First-principles data

wurtzite Al0.75Sc0.25N alloyed with Y at 16.7% of the cation sites ((0001) growth plane, -3% biaxial strain, one quasi-random Al28Sc12Y8N48 simulation cell, free of domain walls) was studied in r2SCAN+rVV10 (remark: not checked against measurements), where its C11 equals 273 GPa, its C12 equals 155 GPa, its C13 equals 132 GPa, its C33 equals 246 GPa and its C44 equals 64 GPa.
(cyclopentadienyl)tris(dimethylamido)hafnium adsorbed on a full inhibitor layer of 1-hexyne (bound by BuCCH → C6H9* + ½ H2; 5.4 per nm²) on clean (110) surface of tungsten (supercell area 1.48 nm², p_gas = 10 Pa) was studied in transition-state theory on rev-vdW-DF2//r2SCAN+rVV10 (remark: not checked against measurements; with estimated vibrations), where its log10 θ_mol,eq (fractional, non-reactive) at 250 °C equals -11.0.
gaseous [B(OH)3]2 was studied in PBE0-D3(BJ), where its shortest B-O distance, centre to ligand equals 1.349 angstrom, its maximum B-O distance between the central atom and its ligands equals 1.384 angstrom, its q(B) of the central atom, IAO equals 0.73 e, its net Bader charge on the B center equals 2.39 e and its distance between the two central atoms equals 4.112 angstrom.
Within transition-state theory on HSE06-D3(BJ)//r2SCAN+rVV10, methoxo(methyl)bis(methylcyclopentadienyl)hafnium adsorbed on a full inhibitor layer of butylphosphonic acid (bound by BuPO3H2 + OH* → PC4H10O3* + H2O; 3.4 per nm²), less one molecule per cell, on amorphous SiO2 with 4.1 OH per nm² (1.45 nm² cell) (remark: not checked against measurements; a better pose may have been missed; one patch of a glass that a learned potential made; the slab has a lower form; with estimated vibrations) is found to have an activation energy of non-dissociative desorption at 250 °C (Arrhenius) of 0.88 eV, a log10 of the molecular desorption rate constant in s⁻¹ at 150 °C of 8.2, a log10 of the molecular desorption rate constant in s⁻¹ at 250 °C of 10.3 and a log10 of the molecular desorption rate constant in s⁻¹ at 350 °C of 11.6.
Cu migration by the interstitial mechanism in Ta4N3 in I4/mmm (an ordered alloy) was studied in DFT (r2SCAN), where its Bader charge of Cu in the lowest-energy configuration equals -1.25 e, its magnetic moment of Cu in the lowest-energy state equals 0.0 μ_B, its relaxation volume in the lowest-energy state equals 11.3 Å3 and its shortest Cu–Ta interatomic distance in the most stable configuration equals 2.30 angstrom.
Within PBEsol on rescaled r2SCAN geometries, the F-P pair (F on Cu's site and P on Cu's site) in Cu in Fm-3m (108-site supercell) (remark: the same calculation in r2SCAN missed its lab check on indium's pairs in Cu and Ag; the two sharing one site, which wasn't tried, may be lower) is found to have an E_bind for the most energetically favourable geometry found (positive if bound) of 0.269 eV.
F on O's site in amorphous InGaZnO4 (at an O site originally bonded to Ga at 1.85 Å, Zn at 2.05 Å, In at 2.16 Å, In at 2.55 Å) was studied in DD-PBE0 (remark: a learned potential made the glass; not checked against measurements; one site in one model), where its charge-state transition level (+/-) under the CBM equals -0.32 eV.
the reaction of BBr3 with HCOOH to form BBr2OCHO and HBr in the gas phase was studied in ωB97M-V//ωB97X-D3(BJ), where its Δ_rH(298 K) equals -27.3 kJ/mol, its Gibbs free energy of the products relative to the reactants at 100 °C and 1 bar equals -25.3 kJ/mol, its Gibbs free energy of the products relative to the reactants at 200 °C and 1 bar equals -24.4 kJ/mol, its Gibbs free energy of the products relative to the reactants at 300 °C and 1 bar equals -23.6 kJ/mol and its Gibbs free energy of the products relative to the reactants at 400 °C and 1 bar equals -22.8 kJ/mol.
Within ωB97M-V without VV10//ωB97X-D3(BJ), gaseous C6H5I (name: iodobenzene) is found to have a permanent dipole moment (PDM) of 1.67 D.
a single Li adatom on freestanding graphene with one C vacancy, lattice expanded 2% in both in-plane directions was studied in rev-vdW-DF2 on r2SCAN+rVV10 geometries (remark: not checked against measurements), where its through-sheet diffusion barrier from where the atom lands equals 2.38 eV.
An O atom (bonded to 1 In, 1 Ga and 1 Zn at 1.83 to 2.12 Å) in amorphous In-Ga-Zn-O (In:Ga:Zn = 2:3:1) (quenched, defect-free, sample ID 2) was studied in r2SCAN with semicore states (remark: such values missed their lab check; a learned potential made the glass), where its nuclear quadrupole coupling constant C_Q of ¹⁷O equals 4.73 MHz.
transition state 1 of the aqueous SiH(OH)2-NHSiH3 + H3PO4 reaction (Si-N cleavage, silicon nitride cluster model) (3 further explicit waters, etchant at 1 mol/L, associative path; at this point: Si-O forms and H transfer) was studied in B3LYP-D4/C-PCM, where its length of the Si–N bond to the leaving group equals 1.973 angstrom, its modulus of the imaginary frequency ω_i equals 587 cm^-1, its length of the partially formed Si-O bond equals 1.942 angstrom and its bond angle between the attacking and departing groups equals 177 deg.